DFT results

α-cristobalite SiO2(101) with 4.9 single silanols per nm², reaction O-AlMe2* + H → O-AlMe(CH2)* + H2 (hydrogen abstraction by a radical; following O-H* + AlMe3 → O-AlMe2* + CH4; the grafted Al is bonded to one O and one OH of the surface), 1.63 nm² cell | HSE06-D3(BJ)//r2SCAN+rVV10 (remark: not checked against measurements) | E_ads before reaction (negative = bound) -0.01 eV | reaction energy ΔE, separated reactants → separated products -0.08 eV | E_rxn with the gaseous product still adsorbed, relative to the separated reactants -0.17 eV | product desorption energy 0.09 eV
Si(111) with one H bonded to every outermost Si atom, etch step (*Si)GeCl3 + H(g) → *Si• + GeHCl3(g) (H• breaking the last Ge-Si back bond, from the Ge side), 1.15 nm² supercell | HSE06-D3(BJ)//r2SCAN+rVV10 with a CCSD(T) cluster correction (remark: not checked against measurements) | E_ads before reaction (negative = bound) 0.00 eV | overall reaction energy, separated reactants to separated products -0.39 eV
2×1-reconstructed Si0.5Ge0.5(100) surface, one H per dimer atom, etch step (*Si)SiF3 + HF(g) → *SiH + SiF4(g) (HF breaking the last Si-Si back bond; once the site has reacted with 2 HF), site with one Si initially bonded to three F (1.58, 1.59, 1.59 Å) and one Si (2.33 Å), cell area 1.22 nm² | RPBE//r2SCAN+rVV10 (remark: not checked against measurements; one random arrangement of the alloy) | E_ads before reaction (negative = bound) -0.02 eV | overall reaction energy, separated reactants to separated products -1.86 eV | energy change from the separated reactants to the products as adsorbed, desorption not included -1.64 eV | E_des of the gaseous product -0.22 eV
otherwise H-terminated 4H-SiC(000-1) with bilayer steps, reaction SiCl2(g) + CH3* → CH2(SiHCl2)* (insertion in a surface bond) at a surface Si atom at a step's edge, neighbouring Si site occupied by H, cell area 2.62 nm² | RPBE//r2SCAN+rVV10 (remark: not checked against measurements) | E_ads before reaction (negative = bound) 0.04 eV | E_rxn (product vs. separated reactants) -1.12 eV
clean Ge(001)-(2×1), reaction SiHCl3(g) → SiCl3* + H* (dissociative adsorption) at neighbouring atoms of two dimers in one row (bare Ge and bare Ge), 2.56 nm² supercell | r2SCAN+rVV10 (remark: not checked against measurements) | E_ads before reaction (negative = bound) -0.42 eV | E_rxn (product vs. separated reactants) -1.56 eV
β-Si3N4(0001) with 6.0 NH2 and 6.0 NH per nm², etch step (*N)2(*NH)SiH + H2O(g) → (*N)2(*NH)Si(OH) + H2(g) (H2O replacing H), 1.50 nm² cell | rev-vdW-DF2//r2SCAN+rVV10 (remark: not checked against measurements) | adsorption energy E_ads before reaction (negative = exothermic) -0.55 eV | overall reaction energy (isolated reactants to isolated products) -1.27 eV | energy of reaction from infinitely separated reactants to surface-bound products prior to desorption -1.34 eV | desorption energy of the gas-phase product 0.07 eV